Calculated properties

r²SCAN run on rhombohedral CoRhTe₆ (space group R3̄) finished: distance between the nearest cobalt and tellurium atoms = 2.55 angstrom, distance between the nearest rhodium and tellurium atoms = 2.65 angstrom